DFT results

| formula | system | functional | remark | result |
|---|---|---|---|---|
| elementary step NH3* → NH2* + H* on Ir(211) precovered with 1.6 cyclopentadienyl groups per nm² | A = 1.82 nm² | harmonic transition-state theory on r²SCAN+rVV10//rev-vdW-DF2 | the same calculation in rev-vdW-DF2 missed its lab check on clean surfaces' barriers | log10 of the forward rate constant in s⁻¹ (200 °C) 3.6; log10 of the forward rate constant in s⁻¹ (300 °C) 5.2; log10 of the forward rate constant in s⁻¹ (400 °C) 6.4; log10 of the backward rate constant in s⁻¹ (300 °C, per site at unit coverages) -1.9 |
| reaction Hf(NH2)CpCl3* → Hf(NH2)CpCl2* + Cl* on Hf/N-terminated HfN(100) | - | harmonic transition-state theory on r²SCAN+rVV10//rev-vdW-DF2 | the same calculation in rev-vdW-DF2 missed its lab check on barriers | log10 of the forward rate constant in s⁻¹ (200 °C) 7.5; log10 of the forward rate constant in s⁻¹ (300 °C) 8.3; log10 of the forward rate constant in s⁻¹ (400 °C) 8.9; log10 of the backward rate constant in s⁻¹ (300 °C, per site at unit coverages) 2.0 |
| dissociation of adsorbed N2H4 into adsorbed NH2NH and H on Ru(10-15) with 1.8 preadsorbed ethylbenzene molecules per nm² | 1.69 nm² cell, PhEt: ethylbenzene | harmonic transition-state theory on optB88-vdW//rev-vdW-DF2 | the same calculation in rev-vdW-DF2 missed its lab check on clean surfaces' barriers | log10 of the forward rate constant in s⁻¹ (200 °C) 8.1; log10 of the forward rate constant in s⁻¹ (300 °C) 9.0; log10 of the forward rate constant in s⁻¹ (400 °C) 9.7; log10 of the backward rate constant in s⁻¹ (300 °C, per site at unit coverages) 1.4 |
| the reaction Ni(tmeda)Cl2* + H* → Ni(tmeda)Cl* + HCl* on Ni/Si-terminated NiSi(111) precovered with 2.6 H per nm² | 1.54 nm² cell, tmeda: tetramethylethylenediamine | harmonic transition-state theory on RPBE//rev-vdW-DF2 | an adsorbed state may be short-lived; the layer rearranges into a higher form than its reference, and a lower one may exist; may be too fast, as any rise to the separated fragments isn't counted | log10 of the forward rate constant in s⁻¹ (200 °C, per site at unit coverages) 2.8; log10 of the forward rate constant in s⁻¹ (300 °C, per site at unit coverages) 4.6; log10 of the forward rate constant in s⁻¹ (400 °C, per site at unit coverages) 5.9 |
| dissociation step *HCOOH → *HCO + *OH on I/Mo(110) with 5.3 I atoms per nm² already on the surface | A = 1.12 nm² | harmonic transition-state theory on optB88-vdW//rev-vdW-DF2 | the same calculation in rev-vdW-DF2 missed its lab check on clean surfaces' barriers; the layer rearranges into a higher form than its reference, and a lower one may exist | log10 of the forward rate constant in s⁻¹ (200 °C) 10.8; log10 of the forward rate constant in s⁻¹ (300 °C) 11.3; log10 of the forward rate constant in s⁻¹ (400 °C) 11.6; log10 of the backward rate constant in s⁻¹ (300 °C, per site at unit coverages) -0.2 |
| reaction WOCl4* + Si* → WOCl3* + SiCl* on Si-terminated tetragonal WSi2(112) precovered with 12.1 O per nm² | A = 1.24 nm² | harmonic transition-state theory on rev-vdW-DF2 | this method missed its lab check on clean surfaces' barriers; the surface itself rearranges; it may split as it lands; the layer rearranges into a higher form than its reference, and a lower one may exist; the barrier may be far too high, as the path may not begin at the reactant's lowest pose; may include a further rebuilding of the surface; a lower path may have been missed | log10 of the forward rate constant in s⁻¹ (200 °C, per site at unit coverages) -40.5; log10 of the forward rate constant in s⁻¹ (300 °C, per site at unit coverages) -31.2; log10 of the forward rate constant in s⁻¹ (400 °C, per site at unit coverages) -24.7 |
| reaction Al(EtCp)Cl2* → Al(EtCp)Cl* + Cl* on Al-terminated NiAl(100) | - | harmonic transition-state theory on rev-vdW-DF2 | this method missed its lab check on barriers; an adsorbate's ring lies on the surface, and has nearly left its metal | log10 of the forward rate constant in s⁻¹ (200 °C) 8.9; log10 of the forward rate constant in s⁻¹ (300 °C) 9.4; log10 of the forward rate constant in s⁻¹ (400 °C) 9.8; log10 of the backward rate constant in s⁻¹ (300 °C, per site at unit coverages) 8.8 |
| NH2* dissociation to NH* + H* over Si-precovered, Si-terminated tetragonal MoSi2(112) (16.9 adatoms/nm²) | A = 1.24 nm² | harmonic transition-state theory on RPBE//rev-vdW-DF2 | the surface itself rearranges; the layer rearranges into a lower form than its reference; the layer has a lower arrangement that the search missed; counts from the reactant's rearranged layer | log10 of the forward rate constant in s⁻¹ (200 °C) 1.2; log10 of the forward rate constant in s⁻¹ (300 °C) 3.2; log10 of the forward rate constant in s⁻¹ (400 °C) 4.7 |
| reaction NH* + O* → OH* + N* on Rh(100) | - | harmonic transition-state theory on rev-vdW-DF2 | this method missed its lab check on barriers | log10 of the forward rate constant in s⁻¹ (200 °C, per site at unit coverages) 1.7; log10 of the forward rate constant in s⁻¹ (300 °C, per site at unit coverages) 3.5; log10 of the forward rate constant in s⁻¹ (400 °C, per site at unit coverages) 4.8; log10 of the backward rate constant in s⁻¹ (300 °C, per site at unit coverages) 4.9 |
| the reaction Al(C2H5)* + H* → Al* + C2H6* on Al/Cu-terminated θ-CuAl2(101) | - | harmonic transition-state theory on rev-vdW-DF2 | this method missed its lab check on barriers | log10 of the forward rate constant in s⁻¹ (200 °C, per site at unit coverages) -2.9; log10 of the forward rate constant in s⁻¹ (300 °C, per site at unit coverages) -0.2; log10 of the forward rate constant in s⁻¹ (400 °C, per site at unit coverages) 1.8; log10 of the backward rate constant in s⁻¹ (300 °C, per site at unit coverages) -1.5 |
| reaction Mo((CH3)3CN)2(N(CH3)2)2* → Mo(CH3C(CH2)(CH3)N)((CH3)3CN)(N(CH3)2)2* + H* on Si-terminated Mo3Si(110) | - | harmonic transition-state theory on r²SCAN+rVV10//rev-vdW-DF2 | the same calculation in rev-vdW-DF2 missed its lab check on barriers | log10 of the forward rate constant in s⁻¹ (200 °C) -4.7; log10 of the forward rate constant in s⁻¹ (300 °C) -1.6; log10 of the forward rate constant in s⁻¹ (400 °C) 0.6 |
| reaction Al(C2H5)2(EtCp)* → Al(C2H5)(EtCp)* + C2H5* on Al/Ru-terminated RuAl(110) | - | harmonic transition-state theory on optB88-vdW//rev-vdW-DF2 | the same calculation in rev-vdW-DF2 missed its lab check on barriers; an adsorbate's ring lies on the surface, and has nearly left its metal | log10 of the forward rate constant in s⁻¹ (200 °C) 12.2; log10 of the forward rate constant in s⁻¹ (300 °C) 12.5; log10 of the forward rate constant in s⁻¹ (400 °C) 12.7; log10 of the backward rate constant in s⁻¹ (300 °C, per site at unit coverages) 10.7 |
| the reaction ScCp2Cl* → Sc(cyclo[CCHCHCHCH])CpCl* + H* on Al/Sc-terminated Al3Sc(111) precovered with 5.4 C2H5 per nm² | 2.03 nm² cell | harmonic transition-state theory on RPBE//rev-vdW-DF2 | the barrier may be too high, as the path starts above the reactants' lowest state; may be too fast, as any rise to the separated fragments isn't counted; the reactant is unbound in this method, so this means little | log10 of the forward rate constant in s⁻¹ (200 °C) -21.6; log10 of the forward rate constant in s⁻¹ (300 °C) -15.6; log10 of the forward rate constant in s⁻¹ (400 °C) -11.4 |
| *AlH(CH3)2 → *Al(CH3)2 + *H on Ni2Al3(10-11) (Al-terminated) | - | harmonic transition-state theory on RPBE//rev-vdW-DF2 | - | log10 of the forward rate constant in s⁻¹ (200 °C) 5.1; log10 of the forward rate constant in s⁻¹ (300 °C) 6.4; log10 of the forward rate constant in s⁻¹ (400 °C) 7.2; log10 of the backward rate constant in s⁻¹ (300 °C, per site at unit coverages) 7.8; log10 of the reaction probability per collision from the gas (300 °C) -0.1 |
| the reaction SiF3CH3* → CH3* + SiF3* on Si/Ti-terminated C54-TiSi2(131) (axes a < b < c) | - | harmonic transition-state theory on optB88-vdW//rev-vdW-DF2 | the same calculation in rev-vdW-DF2 missed its lab check on barriers; DFT didn't follow the whole path | log10 of the forward rate constant in s⁻¹ (200 °C) 0.6; log10 of the forward rate constant in s⁻¹ (300 °C) 2.5; log10 of the forward rate constant in s⁻¹ (400 °C) 3.8; log10 of the backward rate constant in s⁻¹ (300 °C, per site at unit coverages) 1.3; log10 of the reaction probability per collision from the gas (300 °C) -6.3 |
| reaction HfCp2Cl2* + SiCl3* → HfCp2Cl* + SiCl4* on Si-terminated HfSi(210) (axes b < c < a) | - | harmonic transition-state theory on rev-vdW-DF2 | this method missed its lab check on barriers; only an estimate, as no saddle converged; further bonds break past the saddle | log10 of the forward rate constant in s⁻¹ (200 °C, per site at unit coverages) -10.4; log10 of the forward rate constant in s⁻¹ (300 °C, per site at unit coverages) -6.2; log10 of the forward rate constant in s⁻¹ (400 °C, per site at unit coverages) -3.3 |
| reaction NiCp(NO)* → Ni(Cp)* + NO* on Si-terminated NiSi2(111) precovered with 5.2 I per nm² | A = 1.15 nm² | harmonic transition-state theory on RPBE//rev-vdW-DF2 | an adsorbed state may be short-lived; may be too fast, as any rise to the separated fragments isn't counted; the reactant is unbound in this method, so this means little | log10 of the forward rate constant in s⁻¹ (200 °C) 9.0; log10 of the forward rate constant in s⁻¹ (300 °C) 9.8; log10 of the forward rate constant in s⁻¹ (400 °C) 10.4 |
| reaction step from Al(CH3)3Cl* and CoCl* to Al(CH3)2Cl* and Co(CH3)Cl* on the Co(0001) facet | - | harmonic transition-state theory on optB88-vdW//rev-vdW-DF2 | the same calculation in rev-vdW-DF2 missed its lab check on barriers; a bond is so stretched that an adsorbate may be little more than its pieces; the barrier may be far too high, as the path may not begin at the reactant's lowest pose; only an estimate, as no saddle converged; a reactant or product has no intact minimum | log10 of the forward rate constant in s⁻¹ (200 °C, per site at unit coverages) 8.1; log10 of the forward rate constant in s⁻¹ (300 °C, per site at unit coverages) 9.0; log10 of the forward rate constant in s⁻¹ (400 °C, per site at unit coverages) 9.5 |
| the reaction SiHI2* → SiI2* + H* on Sc/Si-terminated ScSi(010) (axes c < a < b) | - | harmonic transition-state theory on r²SCAN+rVV10//rev-vdW-DF2 | the same calculation in rev-vdW-DF2 missed its lab check on barriers; only an estimate, as no saddle converged; a reactant or product has no intact minimum; further bonds break past the saddle | log10 of the forward rate constant in s⁻¹ (200 °C) 9.8; log10 of the forward rate constant in s⁻¹ (300 °C) 10.4; log10 of the forward rate constant in s⁻¹ (400 °C) 10.9 |
| dissociation of adsorbed CHCHCHCHC into adsorbed CHCHCH and CHC on the Si-terminated Mo5Si3(110) surface | - | harmonic transition-state theory on r²SCAN+rVV10//rev-vdW-DF2 | the same calculation in rev-vdW-DF2 missed its lab check on barriers | log10 of the forward rate constant in s⁻¹ (200 °C) -0.2; log10 of the forward rate constant in s⁻¹ (300 °C) 2.2; log10 of the forward rate constant in s⁻¹ (400 °C) 4.0; log10 of the backward rate constant in s⁻¹ (300 °C, per site at unit coverages) 2.9 |
| the reaction SiClF3* → SiF3* + Cl* on Co/Si-terminated CoSi2(110) | - | harmonic transition-state theory on rev-vdW-DF2 | this method missed its lab check on barriers | log10 of the forward rate constant in s⁻¹ (200 °C) 6.2; log10 of the forward rate constant in s⁻¹ (300 °C) 7.2; log10 of the forward rate constant in s⁻¹ (400 °C) 7.9; log10 of the backward rate constant in s⁻¹ (300 °C, per site at unit coverages) 0.7; log10 of the reaction probability per collision from the gas (300 °C) -6.3 |
| the reaction RuCl2* → RuCl* + Cl* on Ru/Si-terminated CsCl-type RuSi(110) precovered with 14.4 Si per nm² | 0.97 nm² cell | harmonic transition-state theory on RPBE//rev-vdW-DF2 | the surface itself rearranges; an adsorbed state may be short-lived; the saddle has no imaginary mode on a rigid slab; a lower path, on which other bonds change too, may exist | log10 of the forward rate constant in s⁻¹ (200 °C) 6.6; log10 of the forward rate constant in s⁻¹ (300 °C) 7.6; log10 of the forward rate constant in s⁻¹ (400 °C) 8.4 |